Computed values

LAK on r²SCAN geometries predicts that an O atom (bonded to 2 Ga and 1 Zn; 2.85 Å from the defect) at an O vacancy holding one H (charge -1; as H on metal; the missing O was bonded to 2 In and 2 Zn; nearest metals In at 1.5 Å, In at 2.1 Å, Zn at 2.5 Å, Zn at 2.6 Å and Ga at 3.9 Å) in amorphous InGaZnO4 of low density (5.24 g/cm³) (remark: such values missed their lab check; a learned potential made the glass; metals trap two of the electrons, and in HSE06 such forms are almost never as stable as charge +1) has an electric quadrupole coupling constant C_Q of the O-17 nucleus of 4.65 MHz.
PBEsol ΔSCF on r²SCAN geometries predicts that a vacancy of Zn next to interstitial H in wurtzite ZnO (P63mc) (charge -1, atom: O with 1 H at 0.98 Å and 3 Zn at 2.03 to 2.04 Å, 1.0 Å from the defect) (remark: such values missed their lab check) has an O 1s core-electron binding energy shift (ΔCEBE) relative to the pristine lattice of 1.25 eV.
optB88-vdW//rev-vdW-DF2 predicts that the reaction MoCl* → Mo* + Cl* on Si-terminated tetragonal MoSi2(112) precovered with 7.3 Si per nm² (1.24 nm² surface supercell) (remark: the same calculation in rev-vdW-DF2 missed its lab check on clean surfaces' barriers; the surface itself rearranges; the layer rearranges into a lower form than its reference; the saddle has no imaginary mode on a rigid slab; the layer rearranges into a higher form than its reference, and a lower one may exist; the search may have missed a lower arrangement of the layer; the products may have a lower form, or attract) has a reverse activation barrier from the separately adsorbed products of 0.09 eV.
DFT-PBEsol predicts that Sn₃ZnZr₅ (P6₃/mcm, no. 193) (r2SCAN-optimized geometry) has a G/A (ballistic) across (0001) of 0.521 ×10¹⁵ S/m², a G/A (ballistic) across (10-10) of 0.221 ×10¹⁵ S/m², a G/A (ballistic) across (11-20) of 0.225 ×10¹⁵ S/m² and a G/A (ballistic) across (10-11) of 0.447 ×10¹⁵ S/m².